Q: What does r2SCAN give for Mg₇Si₈O₂₂F₂ [Pnnm]?
A: The shear modulus G is 54.8 GPa, the E is 138 GPa, the Poisson ratio is 0.26, the volumetric mass density is 2.94 g/cm³, the incompressibility K is 90.0 GPa and the universal anisotropy is 0.54.

Q: What does r2SCAN give for Nb6IrAl [Pm-3]?
A: The shear modulus G is 94.8 GPa, the E is 246 GPa, the Poisson ratio is 0.30, the volumetric mass density is 9.39 g/cm³, the incompressibility K is 200 GPa and the universal anisotropy is 0.33.

Q: What does r²SCAN+rVV10 give for In3TeSe3 [R-3]?
A: The shear modulus G is 15.3 GPa, the E is 39.7 GPa, the Poisson ratio is 0.29, the volumetric mass density is 5.69 g/cm³, the incompressibility K is 30.0 GPa and the universal anisotropy is 1.2.

Task: estimate the r2SCAN result for Mg₂ZrAg [P4/mmm].
Answer: shear modulus G 35.2 GPa, E 90.3 GPa, Poisson ratio 0.28, volumetric mass density 5.07 g/cm³, incompressibility K 69.1 GPa and universal anisotropy 1.3

Q: What does r2SCAN give for Mg₃Ag₂Ga₂ [Immm]?
A: The shear modulus G is 27.6 GPa, the E is 72.5 GPa, the Poisson ratio is 0.32, the volumetric mass density is 5.53 g/cm³, the incompressibility K is 63.2 GPa and the universal anisotropy is 0.96.

Q: What does r²SCAN+U give for InMoO4 [P21/c]?
A: The shear modulus G is 67.4 GPa, the E is 179 GPa, the Poisson ratio is 0.33, the volumetric mass density is 6.33 g/cm³, the incompressibility K is 171 GPa and the universal anisotropy is 0.42.

Task: estimate the r²SCAN+rVV10 result for Nb₂PtSe₆ [C2/m].
Answer: shear modulus G 22.4 GPa, E 57.1 GPa, Poisson ratio 0.27, volumetric mass density 7.11 g/cm³, incompressibility K 33.8 GPa and universal anisotropy 3.3

Task: estimate the r2SCAN result for YMg₁₁Pt [C2/m].
Answer: shear modulus G 30.4 GPa, E 75.5 GPa, Poisson ratio 0.24, volumetric mass density 3.21 g/cm³, incompressibility K 49.2 GPa and universal anisotropy 0.44